Calculated properties

We ran transition-state theory with Eckart tunneling on r²SCAN-D4//ωB97X-D3(BJ) on the protolytic ligand substitution of Ta(CH3)3Cl2(g) with CH3C(O)OH(g) that produces Ta(CH3C(O)O)(CH3)2Cl2(g) and releases CH4(g) (remark: the same calculation in ωB97M-V missed its lab check on rates) and found that its common logarithm of the high-pressure limiting rate coefficient in cm³ molecule⁻¹ s⁻¹ at 100 °C is -15.2, its common logarithm of the high-pressure limiting rate coefficient in cm³ molecule⁻¹ s⁻¹ at 200 °C is -15.3, its common logarithm of the high-pressure limiting rate coefficient in cm³ molecule⁻¹ s⁻¹ at 300 °C is -15.3 and its common logarithm of the high-pressure limiting rate coefficient in cm³ molecule⁻¹ s⁻¹ at 400 °C is -15.3.

When the gas-phase protolysis Co(EtCp)2 + HCl → Co(EtCp)Cl + EtCpH (EtCpH: 1-ethylcyclopentadiene) is calculated with transition-state theory with Eckart tunneling on PBE0-D3(BJ)//ωB97X-D3(BJ) (remark: the same calculation in ωB97M-V missed its lab check on rates; part of the path wasn't followed, so the barrier may be higher; needs a change of spin, so may be far slower), the lg(k/cm³ molecule⁻¹ s⁻¹) for reaction on the quartet spin surface at 100 °C and p → ∞ is -18.4, the lg(k/cm³ molecule⁻¹ s⁻¹) for reaction on the quartet spin surface at 200 °C and p → ∞ is -17.2, the lg(k/cm³ molecule⁻¹ s⁻¹) for reaction on the quartet spin surface at 300 °C and p → ∞ is -16.4 and the lg(k/cm³ molecule⁻¹ s⁻¹) for reaction on the quartet spin surface at 400 °C and p → ∞ is -15.8.

We ran transition-state theory with Eckart tunneling on CCSD(T)//ωB97X-D3(BJ) on the oxidative addition RhCl3(g) + HBr(g) → RhHBrCl3(g) (remark: the same calculation in ωB97M-V missed its lab check on rates; a ground state's spin is unsure; needs a change of spin, so may be far slower; may be far slower at low pressure; a path in another spin may be far faster; its basis overbinds saddles with such heavy atoms, so the barrier is probably too low) and found that its base-10 logarithm of the bimolecular rate constant in cm³ molecule⁻¹ s⁻¹ for the triplet path at 100 °C in the high-pressure limit is -21.9, its base-10 logarithm of the bimolecular rate constant in cm³ molecule⁻¹ s⁻¹ for the triplet path at 200 °C in the high-pressure limit is -19.9, its base-10 logarithm of the bimolecular rate constant in cm³ molecule⁻¹ s⁻¹ for the triplet path at 300 °C in the high-pressure limit is -18.5 and its base-10 logarithm of the bimolecular rate constant in cm³ molecule⁻¹ s⁻¹ for the triplet path at 400 °C in the high-pressure limit is -17.5.

We ran transition-state theory with Eckart tunneling on r²SCAN-D4//ωB97X-D3(BJ) on the gas-phase protolysis TaH3Cp2 + CH3CH2OH → TaH3(CH3CH2O)Cp + CpH (remark: the same calculation in ωB97M-V missed its lab check on rates; part of the path wasn't followed, so the barrier may be higher) and found that its common logarithm of the high-pressure limiting rate coefficient in cm³ molecule⁻¹ s⁻¹ at 100 °C is -29.5, its common logarithm of the high-pressure limiting rate coefficient in cm³ molecule⁻¹ s⁻¹ at 200 °C is -26.3, its common logarithm of the high-pressure limiting rate coefficient in cm³ molecule⁻¹ s⁻¹ at 300 °C is -24.2 and its common logarithm of the high-pressure limiting rate coefficient in cm³ molecule⁻¹ s⁻¹ at 400 °C is -22.7.